Computed values

Task: estimate the r2SCAN result for the (F_O–Sr_Zr) defect complex in monoclinic ZrO2 [P21/c] (charge state -1, at the O site coordinated by 3 Zr at 2.05–2.16 Å) (remark: such values missed their lab check, which had only other elements).
Answer: initial-state Zr 3d binding-energy shift from the perfect crystal (one atom 2.8 Å from the defect's centre) 0.01 eV, initial-state Zr 3d binding-energy shift from the perfect crystal (one atom 3.1 Å from the defect's centre) 0.06 eV and initial-state Zr 3d binding-energy shift from the perfect crystal (one atom 4.1 Å from the defect's centre) -0.37 eV